DFT results

HLiPd (P4/mmm, #123), r²SCAN geometry / HSE06 / average Fermi velocity 11.7 ×10⁵ m/s
rutile TiO2 supercell (16 formula units) containing 1 oxygen vacancy and 2 Al substituting for Ti, (101) film with 50% of its lattice mismatch to RuO2 taken up as strain, most stable arrangement identified, space group P1, axes as in ideal rutile / r²SCAN+rVV10 (remark: not checked against measurements; the rutile cell can't hold a distortion that may lower it; for one orientation of the dopants) / unit-cell edge length a 4.582 Å / length of lattice vector b 4.517 Å / cell parameter along the c axis 2.946 Å / volume per f.u. 30.49 Å^3 / maximum deviation of the cell angles from 90° 1.1 °
gaseous SnCl3(NSi2H6), name: trichloro(disilylamido)tin / ωB97X-D3(BJ) / centre-to-ligand Sn–Cl distance 2.284 Å / distance between the tin and nitrogen atoms 1.973 Å / smallest angle between two Sn–Cl bonds at the same Sn atom 108 ° / maximum Cl–Sn–Cl valence angle 109 ° / min ∠Cl-Sn-N 107 ° / largest chlorine–tin–nitrogen bond angle 112 °
gaseous Ti(CF3)Cl3, name: trichloro(trifluoromethyl)titanium / r²SCAN-D4//ωB97X-D3(BJ) (remark: not checked against measurements) / vertical ionization potential 10.84 eV / adiabatic IE with rearrangement upon ionization 9.98 eV / vertical electron affinity 2.10 eV / adiabatic electron affinity (EA_a) 2.69 eV / E(neutral) − E(anion) at the anion's equilibrium geometry 3.04 eV
a-TiO2 (4.1 OH/nm²), reaction O-H* + MoCl5 → O-MoCl4* + HCl at a full inhibitor layer of 3-hexyne (bound by hexyne + H* → C6H11*; 2.7 per nm²), less one molecule per cell,, surface cell area 1.46 nm², p = 10 Pa / transition-state theory on rev-vdW-DF2//r²SCAN+rVV10 (remark: not checked against measurements; an unconfirmed saddle; its electronic state is in doubt; one patch of a glass that a learned potential made; with estimated vibrations) / activation energy of the reaction from the adsorbed state, from the local Arrhenius slope at 400 °C 1.09 eV / log10 k_fwd (k_fwd in s⁻¹, adsorbed reactant) at 400 °C 5.1 / base-10 logarithm of the reverse rate coefficient in s⁻¹ at 400 °C 11.0 / log10 of the reactive sticking probability at 400 °C -3.4
ferroelectric LiO3Ta, Hf incorporated on the Ta sublattice / r²SCAN with HSE06 band edges + a polaron self-interaction correction (remark: such peaks were too low in GaN; this method missed its lab check on levels) / luminescence band maximum for radiative capture of an electron by the defect with charge 0 2.98 eV
Mg-substituted wurtzite ZnS (8.33% cation-site substitution), cell and ions relaxed to zero stress, single Zn44Mg4S48 SQS cell / r²SCAN+rVV10 (remark: not checked against measurements) / thickness-mode electromechanical coupling coefficient kt² 0.6 %
non-crystalline In-Zn oxide of metal composition In:Zn = 1:3, O atom (neighbours In at 2.04 Å (which has 5 O), Zn at 2.04 Å (4 O), Zn at 2.05 Å (5 O), Zn at 2.43 Å (5 O), Zn at 2.45 Å (5 O)), pristine, quenched model 2, 1 eV broadening, energies calibrated against the measured ZnO peak / LAK with a full core hole on r²SCAN geometries (remark: not checked against measurements; a learned potential made the glass) / X-ray absorption cross section at the single peak of the oxygen K edge 0.96 Mb
reaction Ru(PhEt)* → Ru(cyclo[C(CH2CH2)CHCHCHCHCH])* + H* on Ru(10-15), PhEt: ethylbenzene / harmonic transition-state theory on rev-vdW-DF2 (remark: this method missed its lab check on barriers) / base-10 logarithm of the forward reaction rate constant in s⁻¹ at 200 °C 9.3 / base-10 logarithm of the forward reaction rate constant in s⁻¹ at 300 °C 9.9 / base-10 logarithm of the forward reaction rate constant in s⁻¹ at 400 °C 10.3 / log10 kb (s⁻¹ per site, unit coverages) at 300 °C 6.3
free-standing ZrO2 slab (parent phase: polar orthorhombic Pca21, orientation: (011), cation layers: 8), polar c axis, coverage of 2 H2O per 38 Å² on each face / r²SCAN+rVV10 (remark: not checked against measurements; includes the effect of the field from its faces' net charge; it may have no barrier to the lower form; only metastable) / surface excess energy per unit area relative to the parent crystal and gaseous H2O at 0 K, averaged over both sides 0.492 J/m^2 / energy above the monoclinic bulk (space group P21/c), with H2O referenced to the free molecule at 0 K 180.0 meV per cation / relative energy (vs. this slab's lowest-energy structure found) 27 meV per cation
a-SiO2 (4.1 Si-CH3/nm²), reaction HfCl4 → HfCl3* + Cl*, A = 1.45 nm² per cell / r²SCAN+rVV10 (remark: an unconfirmed saddle; one patch of a glass that a learned potential made; the slab may have a lower form) / Cl–Si separation at the saddle point for the bond that forms 2.32 Å / dTS(Si–O) of the bond cleaved in the reaction 2.17 Å / lower bound for the imaginary normal-mode frequency of the first-order saddle point 120 cm^-1
2H-S2W, S vacancy defect neighboring Cl incorporated on the S sublattice, 2H structure, lattice parameters fixed at measured values, net charge +1 / r2SCAN / average Bader charge of 2 W atoms 1.7 Å from the defect center 1.15 e / QTAIM charge of a single W atom 1.8 Å away from the defect centre 1.16 e / average Bader charge of 12 S atoms 3.5 Å from the defect center -0.66 e
a-InGaZnO4 with 6.9 OH/nm², etch step *Zn + *OH + HBr(g) → *Zn-Br + H2O(g) (HBr turning OH into H2O, with its Br going to Zn), surface area of 1.16 nm² per cell / r²SCAN+rVV10 (remark: one patch of a glass that a learned potential made; the surface is metastable, as it has a lower form) / ΔE_ZPE for the reaction, from isolated reactants to isolated products 0.06 eV
monoclinic HfO2 (P21/c), interstitial Ni, charge +1, spin 1/2, about Ci symmetry, nucleus: O with 1 Ni at 1.98 Å and 3 Hf at 2.09 to 2.17 Å, 1.98 Å from the atom with the most spin, mean of 2 alike / PBEsol on HSE06 geometries / ¹⁷O A_iso -24.9 MHz / b(¹⁷O) in A∥ = a + 2b -9.28 MHz / ¹⁷O quadrupole coupling constant -2.44 MHz / ∫(ρ↑ − ρ↓) dV over the atom's Voronoi cell 0.051 electrons
hexafluorobutadiene adsorbed on Ge(100)-(2×1), with one H on each dimer atom, intact molecule, surface coverage 0.78 nm^-2 / r²SCAN+rVV10 (remark: not checked against measurements; at best metastable, as a reacted form is lower in r2SCAN+rVV10) / adsorption energy, defined as E(adsorbate/surface) − E(surface) − E(free adsorbate) -0.35 eV
[La(NH2OH)(H2O)7]³⁺(aq), dodecahedral, singlet, ligand bound by 1 O on N, protonated at amine N; ligand, in any protonation state: hydroxylamine / ωB97M-V/SMD//B3LYP-D4 with no outer waters / IAO-derived charge on the lanthanum atom 1.76 e / IAO-derived net charge of bound NH2OH 0.22 e / ⟨q_IAO⟩ of the H₂O ligands 0.14 e / IAO partial charge of the most positively charged hydrogen atom 0.430 e
gas-phase dissociative electron attachment e⁻ + BMeI2 → BI2 + CH3⁻ / B2GP-PLYP-D3(BJ)//ωB97X-D3(BJ) (remark: not checked against measurements) / thermochemical reaction threshold ΔE(0 K) 4.34 eV
initially unpassivated aluminum (111) surface with bromine adsorbed to an areal density of 4.8 atoms/nm², surface area of 0.83 nm² per cell / r²SCAN+rVV10 (remark: a rebuilt layer, which a real surface needn't reach; from a provisional projection) / back-bond strength as mean ICOHP before modification, Al–Al bonds that stay intact at surface Al bonding to 1 added Br -1.94 eV / final-state average ICOHP of the unbroken back bonds to Al of surface Al atoms having 1 added Br neighbors -1.91 eV
amorphous indium gallium zinc oxide with an atomic ratio of In:Ga:Zn = 1:4:1, O atom (bonded to 2 Ga and 1 Zn; 3.63 Å from the defect) at an O vacancy holding two H (charge +2; as one H on metal and a hydroxyl; the missing O was bonded to 1 In and 2 Ga; nearest metals Ga at 1.6 Å, Ga at 2.0 Å, In at 2.6 Å, Ga at 3.2 Å and Ga at 3.3 Å) / HSE06 on r²SCAN geometries (remark: such values missed their lab check; a learned potential made the glass) / C_Q(¹⁷O) 5.45 MHz
non-crystalline Ga-Zn oxide of metal composition Ga:Zn = 1:1, O atom (bonded to 2 Ga and 1 Zn at 1.84 to 1.89 Å), quenched structure 1, no defects / HSE06 on r²SCAN geometries (remark: such values missed their lab check; a learned potential made the glass) / C_Q(¹⁷O) 6.07 MHz
reaction Ni(CH3CH(CH3)NC(CH3)NC(CH3)CH3)(iPr-amd)* → Ni(iPr-amd)* + CH3CH(CH3)NC(CH3)NC(CH3)CH3* on Al/Ni-terminated NiAl(110), iPr-amd: N,N'-diisopropylacetamidinate / optB88-vdW//rev-vdW-DF2 (remark: this method puts whole depositions too far uphill) / reaction energy relative to isolated adsorbed species, without coadsorbate interactions -0.24 eV
gas-phase reaction AlH3(py) → AlH3 + pyridine, py: pyridine / a collision-limit estimate on r²SCAN-D4//PBE0-D3(BJ) (remark: not checked against measurements) / upper limit of log10 k∞ (k∞ in s⁻¹) at 200 °C 2.0 / upper limit of log10 k∞ (k∞ in s⁻¹) at 300 °C 4.5 / upper limit of log10 k∞ (k∞ in s⁻¹) at 400 °C 6.2
the reaction SiH2F2* → SiHF2* + H* on Si-terminated NiSi2(111) / harmonic transition-state theory on r²SCAN+rVV10//rev-vdW-DF2 (remark: the same calculation in rev-vdW-DF2 missed its lab check on barriers) / base-10 logarithm of the forward reaction rate constant in s⁻¹ at 200 °C 5.9 / base-10 logarithm of the forward reaction rate constant in s⁻¹ at 300 °C 6.9 / base-10 logarithm of the forward reaction rate constant in s⁻¹ at 400 °C 7.6 / log10 kb (s⁻¹ per site, unit coverages) at 300 °C 0.3 / log₁₀ of the surface reaction probability per collision from the gas phase at 300 °C -6.4
first intermediate on the reaction path for Ge–Si cleavage by HF2⁻(aq) in SiGe modeled as the GeHF2-SiH3 cluster, 3 further explicit waters, etchant at 1 mol/L, associative path; at this point: adduct / B3LYP-D4/C-PCM / d(Ge–Si) for the bond to the leaving group 2.393 Å
polar orthorhombic (Pca21) ZrO2 with Ce on 25% of the cation sites, stress-free, one quasi-random Zr24Ce8O64 cell, lowest unconstrained path found for polarization reversal in 32 formula units / HSE06 on r²SCAN+rVV10 geometries (remark: the polar phase is strongly distorted) / theoretical energy band gap (at the transition state) 3.8 eV
single gas-phase pair of neutral Kr and Hf atoms, lowest state identified, spin-unrestricted SCF / scalar-relativistic r²SCAN / ⟨S²⟩ at 0.8 Å 0.00 / ⟨S²⟩ at 0.9 Å 0.00 / ⟨S²⟩ at 1 Å 0.00 / ⟨S²⟩ at 1.1 Å 2.01 / ⟨S²⟩ at 1.2 Å 1.01 / ⟨S²⟩ at 1.3 Å 1.01
the aqueous conversion of [Ge(C3H2O4)(OH)3(H2O)]⁻ (distorted octahedral, singlet, ligand bound by 2 carboxyl O) to [Ge(C3H2O4)(OH)3]⁻ (trigonal bipyramidal, singlet, ligand bound by 2 carboxyl O), balanced by liquid water; ligand, in any protonation state: malonate / ωB97M-V/SMD//B3LYP-D4 with no outer waters (remark: not checked against measurements) / standard Gibbs energy difference (products − reactants) at 25 °C -14.3 kJ/mol
Si (Fd-3m, #227), under uniaxial tension along [221], all other stress components relaxed / PBEsol / σ_true at 15% tensile strain 17.6 GPa / σ_true at 17.5% tensile strain 18.5 GPa / σ_true at 18.6% tensile strain 18.7 GPa / σ_true at 20% tensile strain 18.7 GPa / σ_true at 21.2% tensile strain 18.6 GPa / σ_true at 22.5% tensile strain 17.6 GPa
outward B diffusion at RuAl(100) (Al-terminated), 1.4 B atoms/nm², from the most stable subsurface site within 2.15 Å of the surface to the most stable surface site / BEEF-vdW on rescaled rev-vdW-DF2 geometries (remark: not checked against measurements; metastable, as a structure with a displaced host atom lies lower) / overall electronic energy barrier (w/o ZPVE) 0.95 eV
adsorbate-free Mo(110), Si atom (in SiH; bonded to H, and to 4 Mo of the surface) of reacted SiH2 (split into SiH (on Mo) and H (on Mo)), 0.89 nm⁻² coverage / PBEsol ΔSCF on r²SCAN+rVV10 geometries (remark: not checked against measurements; other products may be lower) / Si 2p3/2 binding energy shift relative to Si bonded to 2 H in gas-phase SiH2, with the work function of the adsorbate-free surface added -4.82 eV
CHCHC adsorbed on the Co/Si-terminated CoSi(100) surface / RPBE//rev-vdW-DF2 (remark: the same calculation in rev-vdW-DF2 missed its lab check) / E_f (vs. CH4(g), H2(g)) 4.70 eV
HfO2/SiO2 (both amorphous) between (001)-oriented TiN electrodes with O added at an areal density of 1.7 nm⁻², O atom (bonded to 1 Si at 1.59 Å and 1 Ti at 1.85 Å with an angle of 157°; 2.0 Å into the amorphous SiO2 from the electrode's outer plane) in a stack / LAK ΔSCF on r²SCAN geometries (remark: atoms' shifts narrowly missed their lab check; one small model of the interface; the oxide's binding energies are probably too high) / O 1s core-level binding energy referenced to EF and calibrated against one experimental peak 530.64 eV